Simulation summary

NbFe6Ge6 (P6/mmm), (10-11) surface, 11.5 Å film by DFT-PBE -> magnetic moment 0.96 μ_B/atom
dhcp Co, (0001) slab, 9.9 Å thick layer by DFT (LDA) -> magnetic moment 1.58 μ_B/atom
HgMnTe2 (R3m, rhombohedral) by DFT-PBEsol (remark: not the ground state) -> magnetic moment 1.23 μ_B/atom
CrB2, (11-20)-oriented film, approximately 7 Å thick, with W on the outermost Cr sites by DFT-PBEsol -> magnetic moment 0.09 μ_B/atom
Ni2Co2V4SiGe3 (Fmm2, orthorhombic) by BLYP -> magnetic moment 0.16 μ_B/atom
CoFe3 (Cmmm, orthorhombic) by DFT (LDA) -> magnetic moment 2.23 μ_B/atom; vs experiment: CoFe3 (phase not stated): saturation moment per atom 2.5 μB (approximate peak value of Fe-Co alloys near this composition)
MnSb (P63/mmc, hexagonal), (11-20) slab, 8.0 Å thick layer by DFT-PBE -> magnetic moment 1.63 μ_B/atom
rutile MnF2 (P42/mnm, tetragonal), (0 0 1) slab, 9.9 Å thick layer by DFT-PBEsol (remark: not the ground state) -> magnetic moment 1.67 μ_B/atom
CoMnVTi (P4mm, tetragonal), (1 1 0) slab, 4.1 Å thick layer by DFT-PBEsol -> magnetic moment 0.12 μ_B/atom
alpha-Fe, (1 1 0) slab, 16.0 Å thick layer by DFT-PBEsol -> magnetic moment 2.31 μ_B/atom
CrFeTe2 (P-3m1) by DFT-PBE -> magnetic moment 1.01 μ_B/atom
Cu2Co (Fm-3m, cubic), (1 1 1) slab, 6.4 Å thick layer by DFT-PBEsol (remark: doubtful: the cells may differ in a second way, such as a distortion that only some of them made, so their differences needn't come from the stated change) -> magnetic moment 0.65 μ_B/atom
Cu2Sb-type MnAlGe (P4/nmm), (100) surface, 3.8 Å film by DFT-PBEsol -> magnetic moment 1.00 μ_B/atom
CoCu3 (C2/c) by DFT-r2SCAN -> magnetic moment 0.45 μ_B/atom
CoMoSi (F-43m, cubic) by DFT-PBEsol -> magnetic moment 0.23 μ_B/atom
CoPd (R-3m), (10-10) surface, 4.6 Å film by DFT-PBEsol -> magnetic moment 1.16 μ_B/atom
NiFe2 (P-3m1, trigonal), (0001) slab, 12.1 Å thick layer by DFT (LDA) -> magnetic moment 2.00 μ_B/atom
AlCrO2Cl2 (Pmm2, orthorhombic) by rVV10 -> magnetic moment 0.50 μ_B/atom
Fe3W3Ge2 (Pmmm, orthorhombic) by rSCAN -> magnetic moment 0.89 μ_B/atom
PdCoGe (P4/nmm, tetragonal), (1 0 0) slab, 8.9 Å thick layer by optB88-vdW -> magnetic moment 0.22 μ_B/atom
PdFe (R-3m, rhombohedral), (11-20) slab, 9.5 Å thick layer by DFT-r2SCAN -> magnetic moment 1.70 μ_B/atom
stranskiite (Zn2CuAs2O8) by DFT-PBEsol -> magnetic moment 0.08 μ_B/atom
Ni by rSCAN -> magnetic moment 0.69 μ_B/atom; vs experiment: saturation moment per atom 0.6 μB (fcc)
FeAlF5 (Immm), (100) surface, 5.4 Å film by DFT-PBE -> magnetic moment 0.57 μ_B/atom
Heusler SnCo2Zr, (1 1 0) slab, 6.6 Å thick layer by DFT-PBEsol -> magnetic moment 0.06 μ_B/atom
AlVSe2Te2 (Pm), sheet, 1 layer by PBE+D3(BJ) -> magnetic moment 0.15 μ_B/atom
full-Heusler Ni2MnSb, (1 1 0) slab, 4.2 Å thick layer by DFT (LDA) -> magnetic moment 1.22 μ_B/atom
Ag3Fe (Pm-3m, cubic) by DFT-r2SCAN (remark: not the ground state) -> magnetic moment 0.78 μ_B/atom
PbO-type FeTe, free-standing 2D crystal, 1 layer thick by rev-vdW-DF2 -> magnetic moment 0.95 μ_B/atom
FeNaO2 (R-3m, rhombohedral), (11-20) slab, 7.1 Å thick layer by DFT-r2SCAN -> magnetic moment 1.15 μ_B/atom
CrRb2F6 (Fm-3m, cubic) by PBE+U -> magnetic moment 0.22 μ_B/atom
Al2GaEuAs (P3m1, trigonal) by DFT-PBEsol -> magnetic moment 1.38 μ_B/atom